Computed values

r²SCAN with HSE06 band edges predicts that the O_i defect in Si5O(PO4)6 (silicon oxide phosphate) (#148) (remark: further charges may be stable) has a no-phonon line energy for hole trapping by the defect in charge state -2 of 4.31 eV, a lattice reorganization energy λ (h⁺ capture, initial q = -2) of 2.02 eV, a PL peak position for radiative hole capture by the -2 charge state of 2.29 eV and a luminescence band width at 300 K for capture of a hole by the defect with charge -2 of 0.89 eV.